Simulation summary

Within DFT (r2SCAN), tetragonal (P42/nmc) HfO$_2$:Dy with Dy at a cation-site fraction of 6.25% and compensating V_O at an O-site fraction of 1.56% (fully relaxed, single Hf$_{30}$Dy$_2$O$_{63}$ SQS) (remark: the same calculation in r2SCAN+rVV10 missed its lab check; the tetragonal cell is distorted, and is tetragonal only on average; linear only in small fields; the atoms moved further after the cell was relaxed, which leaves some stress) is found to have a mean static k value at fixed strain of 42.6, a smallest eigenvalue of the static ε$_r$ tensor at zero strain change of 19.7, a median principal value of the static relative permittivity tensor, constant strain of 40.5 and a largest eigenvalue of the static dielectric tensor at fixed strain of 67.6.
Within CCSD(T)//ωB97X-D3(BJ), the gas-phase dissociative electron attachment e⁻ + AlH3(NEtMe2) → AlH2(NEtMe2) + H⁻ (remark: not checked against measurements) is found to have a 0 K thermochemical threshold energy of 3.03 eV.
Within transition-state theory on ωB97M-V//r2SCAN+rVV10 with a CCSD(T) cluster correction, the reaction H* + H* → H2(g) (recombinative desorption) with one atom from each of two neighbouring top atoms that aren't dimerised (SiH-H and SiH-H) on H-covered Si(001)-2×1, strained by −1.5% in its plane (2.29 nm² cell) (remark: r2SCAN+rVV10 missed its lab check on barriers; a lower path may exist) is found to have a log10 of k in 1/s for the activated step at a temperature of 400 °C of -8.5, a log10 of k in 1/s for the activated step at a temperature of 600 °C of -3.5, a log10 of k in 1/s for the activated step at a temperature of 800 °C of -0.3 and a log10 of k in 1/s for the activated step at a temperature of 1000 °C of 1.9.
an Sc_Ga–V_N pair at the 180° domain wall lying in the (10$\bar{1}$0) plane of wurtzite GaN (zigzag-type IDB*, q = +1, defect coordinates (0.333, 0.667, 0) and (-0.333, 0.333, 0) referred to the non-polar parent structure, defect coverage of one per 99 Å² of wall, planar wall displacement) was studied in r2SCAN+rVV10 (remark: not checked against measurements; uncorrected for its images' field, which can attract the wall), where its maximum cumulative energy rise as the domain wall passes the defect, easier direction equals 3.852 eV and its highest overall energy barrier for domain-wall motion past the defect in the harder direction equals 3.867 eV.
The etch step CH3Cl(g) → CH3 (on 1 O) + Cl (on 1 Ti) (CH3Cl breaking its C-Cl bond) on bare anatase TiO2(101) (1.16 nm² cell) was studied in transition-state theory on rev-vdW-DF2//r2SCAN+rVV10 (remark: not checked against measurements), where its base-10 logarithm of the forward rate per unoccupied site in s⁻¹, from the gas at 1 Torr, 25 °C equals -16.3, its base-10 logarithm of the forward rate per unoccupied site in s⁻¹, from the gas at 1 Torr, 250 °C equals -8.6, its base-10 logarithm of the forward rate per unoccupied site in s⁻¹, from the gas at 1 Torr, 600 °C equals -4.3, its log10 of the rate constant (s⁻¹) from the adsorbed state at 25 °C equals -13.5, its log10 of the rate constant (s⁻¹) from the adsorbed state at 250 °C equals -2.6 and its log10 of the rate constant (s⁻¹) from the adsorbed state at 600 °C equals 3.2.
An O atom (bonded to Ru; one of 2 alike) of intact adsorbed RuO4 on Ru(0001) fully covered with fcc-site H (adsorption density 0.99 nm⁻²) was studied in r2SCAN+rVV10 (remark: at best metastable, as a reacted form is lower), where its d(O–Ru) equals 1.69 angstrom and its height h above the top non-H atom of the adsorbate-free slab equals 4.5 angstrom.
the reaction cyclo[CH(SiH3)CHCHCHCH]* → cyclo[CH(SiH2)CHCHCHCH]* + H* on Si-terminated TiSi(210) (axes b < c < a) was studied in rev-vdW-DF2 (remark: this method missed its lab check), where its activation barrier relative to the adsorbed reactant equals 0.16 eV and its transition-state level on the energy profile, with the gas-phase reactant as zero equals -1.55 eV.
Within rev-vdW-DF2, SiHCl$_2$* → SiCl$_2$* + H* on the Si-terminated tetragonal MoSi$_2$(112) surface (remark: not checked against measurements) is found to have a reaction energy with each species adsorbed separately of -0.25 eV.
Within DFT (PBEsol), interstitial manganese diffusion in C (Fd$\bar{3}$m, No. 227) (path: the lowest for long-range travel, charge 0) (remark: a change of spin could lower the barrier; the same calculation in r2SCAN missed its lab check) is found to have a minimum eigenvalue of ΔP$_{ij}$ = P$_{ij}$(saddle) − ⟨P$_{ij}$(ground state)⟩, averaged over orientations, P being the elastic dipole tensor (positive for expansion) of -29.1 eV, a second-largest eigenvalue of the migration dipole tensor P$_{sad}$ − ⟨P$_{gs}$⟩, ground state averaged over its orientations, positive sign for dilation of 20.1 eV and a largest principal value of the saddle-point elastic dipole tensor relative to the orientationally averaged ground-state dipole tensor (positive for lattice expansion) of 20.1 eV.
Y-doped wurtzite AlN with Y on 41.7% of cation sites (fully relaxed, single Al$_{28}$Y$_{20}$N$_{48}$ SQS) was studied in r2SCAN+rVV10, where its stiffened longitudinal acoustic velocity along c equals 7.49 km s⁻¹.
potassium substituting for barium at the 180-degree domain wall on (100) in tetragonal BaTiO$_3$ (coherently strained on SrTiO$_3$, defect in the -1 charge state at (0, 0, 0) of the non-polar reference cell, areal defect density on the wall 1/65 Å⁻², flat-wall migration) was studied in PBEsol on r2SCAN+rVV10 geometries (remark: not checked against measurements), where its energy barrier for moving the defect-free domain wall over the same wall area equals 0.307 eV.
An O atom (bonded to 2 In and 2 Ga; to 1 In and 2 Ga without the defect; 3.03 Å from the defect) at interstitial H (charge -1; as a hydroxyl; nearest metals Ga at 2.5 Å, Ga at 2.6 Å, In at 2.8 Å, Ga at 3.1 Å and Ga at 3.1 Å) in amorphous indium gallium zinc oxide with an atomic ratio of In:Ga:Zn = 2:1:1 was studied in DFT (r2SCAN) (remark: such values missed their lab check; a learned potential made the glass; it may ionize in a larger cell; metals trap two of the electrons, and in HSE06 such forms are almost never as stable as charge +1; includes a lasting rearrangement of the glass), where its ¹⁷O C_Q equals 3.39 MHz and its EFG asymmetry parameter η equals 0.70.
An In atom (with a share of the trapped electrons; neighbours O at 2.04, 2.12, 2.16, 2.29 and 2.52 Å; nearest metal In at 2.85 Å; 4.98 Å from the defect) at interstitial H (charge -1; as a hydroxyl; nearest metals Ga at 2.7 Å, In at 2.8 Å, In at 2.8 Å, Zn at 2.9 Å and In at 2.9 Å) in amorphous InGaZnO$_4$ was studied in HSE06 ΔSCF on r2SCAN geometries (remark: not checked against measurements; a learned potential made the glass; it may ionize in a larger cell; metals trap two of the electrons, and in HSE06 such forms are almost never as stable as charge +1; without the cell's charged background, about 0.2 eV higher per unit of positive charge), where its ΔBE(In 3d) relative to the In mean in the defect-free film equals -0.80 eV.
Mo(NtBu)2(NMe2)2 adsorbed on amorphous Al2O3 with 7.2 OH per nm² (adsorbed without dissociation, 0.45/nm²) was studied in ωB97M-V//r2SCAN+rVV10 (remark: not checked against measurements; one small patch, and a learned potential made the glass; the surface is metastable, as it has a lower form; at best metastable, as a reacted form is lower in r2SCAN+rVV10; a bond of the surface opens), where its adsorption energy, negative when adsorption is favourable equals -1.85 eV.
Within r2SCAN+rVV10, Sn on Se's site in free-standing monolayer InSe is found to have a favoured charge state q for E$_F$ in the middle of the gap of 0.00 e.
Within r2SCAN+rVV10 on r2SCAN geometries, one Al atom inserted into a silicon-rich a-SiN:H network containing 13% hydrogen (charge state +1, E$_F$ at midgap, averaged over the lowest-energy site of each cell) (remark: not checked against measurements; the glass is a bond-switching model) is found to have an incorporation energy with respect to bulk Al of 0.17 eV and an incorporation energy relative to an isolated Al atom of -3.56 eV.
Within transition-state theory on ωB97M-V//r2SCAN+rVV10, HfCl4 adsorbed on a full inhibitor layer of (dimethylamino)trimethylsilane (bound by SiMe3(NMe2) → SiC3H9* + C2H6N*; 0.8 per nm²) on pristine amorphous HfO$_2$ (supercell area of 1.19 nm²) (remark: not checked against measurements; one patch of a glass that a learned potential made; with estimated vibrations) is found to have an E$_a$(molecular desorption, 250 °C) in the Arrhenius rate law of 3.34 eV, a log10 of the rate constant for non-dissociative desorption in s⁻¹ at 150 °C of -22.6, a log10 of the rate constant for non-dissociative desorption in s⁻¹ at 250 °C of -15.0 and a log10 of the rate constant for non-dissociative desorption in s⁻¹ at 350 °C of -9.9.
Within PBE0-D3(BJ)/SMD//B3LYP-D4, the reaction of HF with Ge(SiH$_3$)$_2$(OSiH$_3$)$_2$ in water to give GeF(SiH$_3$)(OSiH$_3$)$_2$ and SiH$_4$ (undissociated species, c = 1 mol/L, pure H2O as implicit solvent only) (remark: checked against only a few measurements; the continuum hydrates HF too weakly) is found to have a reaction free energy at 25 °C of -49.6 kJ mol⁻¹.
Mo(CO)6 adsorbed on a full inhibitor layer of bis(dimethylamino)dimethylsilane (bound by SiMe2(NMe2)2 + H* → SiC4H12N* + C2H7N; 2.1 per nm²) on amorphous SiO2 with 4.1 OH per nm² (1.45 nm² cell) was studied in r2SCAN+rVV10 (remark: one patch of a glass that a learned potential made; the slab has a lower form), where its smallest adsorbate–substrate O–O separation equals 2.83 angstrom, its Δz of the precursor's Mo from the undisturbed layer's top heavy atom, positive above it equals 1.3 angstrom and its sum of the Bader net atomic charges over the adsorbed molecule equals -0.03 e.
the gas-phase dissociative ionization e⁻ + AlCl2(dmp) → AlCl2 + dmp⁺ (rearranged) + 2 e⁻ (dmp: 3-dimethylaminopropyl) was studied in r2SCAN-D4//ωB97X-D3(BJ) (remark: not checked against measurements), where its 0 K thermochemical threshold energy equals 9.57 eV.
an isolated neutral K–Sr atom pair (ΔE = E$_{pair}$ − ΣE_atom, lowest electronic state identified) was studied in scalar-relativistic PBE0 (remark: not checked against measurements), where its E$_{int}$ at R = 0.25 Å equals 7879.0 eV, its E$_{int}$ at R = 0.3 Å equals 5164.8 eV, its E$_{int}$ at R = 0.35 Å equals 3595.3 eV, its E$_{int}$ at R = 0.4 Å equals 2561.4 eV, its E$_{int}$ at R = 0.45 Å equals 1815.8 eV and its E$_{int}$ at R = 0.5 Å equals 1324.8 eV.
the gas-phase reaction Al(C2H5)Br2 → AlHBr2 + C2H4 was studied in rev-vdW-DF2//PBE0-D3(BJ) (remark: the same calculation in ωB97M-V missed its lab check on main-group barriers), where its enthalpy of activation at 298 K for a single step equals 133.9 kJ mol⁻¹.
a Si dangling bond (backed by two Si and one Ge) near the interface of HfO2/SiO2 on Si0.5Ge0.5(001) strained to Si (0.6 Å into the Si0.5Ge0.5 from interface 4, the lower (001) face of Si0.5Ge0.5 against SiO2, total charge 0, reaction: Si• + H2 → Si-H + H) was studied in DFT (r2SCAN) (remark: one path at one site in one model; the released atom ends up bonded, not free; the products have a lower arrangement; the same calculation in HSE06 missed its lab check), where its energy of the final state with respect to the neutral dangling bond plus free H$_2$ equals 0.50 eV.
N on O's site in amorphous In-Ga-Zn oxide (In:Ga:Zn = 2:1:2) (Fermi level at the conduction band minimum, against ½N2 and ½O2) was studied in HSE06 (relaxed in HSE06) (remark: a learned potential made the glass; not checked against measurements, and a related check on crystals missed), where its σ of the defect formation energy E^f over all sampled sites for q = +1 equals 0.44 eV, its σ of the defect formation energy E^f over all sampled sites for q = 0 equals 0.14 eV and its σ of the defect formation energy E^f over all sampled sites for q = -1 equals 0.28 eV.